Cs4Ca4SbPAs2 (I4mm) / LDA / harmonic mean of the directional hole effective masses: 1.036 m_e / VRH shear modulus G: 11.19 GPa / modulus of elasticity (Hill average): 29.00 GPa / largest normal-mode wavenumber at the simulation cell's Brillouin-zone center: 258.5 cm⁻¹ / energy of mixing ΔE_mix (reference states: Cs₂Ca₂PAs and Cs₂Ca₂SbAs, both in space group P4mm): 2.508 meV per atom / Poisson's ratio (Hill): 0.296
KAg₂SbSe₃S (Cm, no. 8) / r²SCAN (remark: doubtful: it relaxed to a cell whose proportions differ from the given one's by over 8%) / harmonic mean of the directional hole effective masses: 0.579 m_e
Na₂LiInCl₆ (R3, no. 146) / r²SCAN (remark: doubtful) / harmonic mean of the directional hole effective masses: 4.287 m_e
CaZnBr2 (R-3m) / r²SCAN / harmonic mean of the directional hole effective masses: 1.399 m_e
Ca₂SrO₃ (P-3m1, no. 164) / r²SCAN / harmonic mean of the directional hole effective masses: 0.882 m_e / VRH shear modulus G: 72.18 GPa / modulus of elasticity (Hill average): 176.9 GPa / c11: 199.1 GPa / c12: 59.71 GPa
AgAlSnTe₄ (I-4, no. 82) / LDA / harmonic mean of the directional hole effective masses: 0.186 m_e / VRH shear modulus G: 17.17 GPa / modulus of elasticity (Hill average): 43.98 GPa / c11: 46.78 GPa / c12: 22.39 GPa
CaMgSbI (R-3m, no. 166) / mBEEF / harmonic mean of the directional hole effective masses: 0.468 m_e
BaPbHf₂O₆ (Cm, no. 8) / PBEsol (remark: doubtful) / harmonic mean of the directional hole effective masses: 4.269 m_e
MgBe₃Se₄ (P-43m, no. 215) / PBEsol / harmonic mean of the directional hole effective masses: 0.429 m_e / VRH shear modulus G: 34.30 GPa / modulus of elasticity (Hill average): 88.35 GPa / largest normal-mode wavenumber at the simulation cell's Brillouin-zone center: 540.3 cm⁻¹ / energy of mixing ΔE_mix (reference states: MgSe and BeSe, both in space group F-43m): 72.64 meV per atom / Poisson's ratio (Hill): 0.288
Be₃CdTe₄ (Cm, no. 8) / OFR2 / harmonic mean of the directional hole effective masses: 0.390 m_e
YHfNO₂ (I2₁2₁2₁, no. 24) / HSE06 / harmonic mean of the directional hole effective masses: 0.964 m_e
Rb2GaF5 (P4/mmm) / r²SCAN+SOC (remark: doubtful) / harmonic mean of the directional hole effective masses: 5.027 m_e